Calculated properties

When PbZrO3 (Amm2) (-3% equibiaxial strain in (001)) is calculated with DFT (LDA), the hole effective mass (harmonic mean over directions) is 0.576 m₀.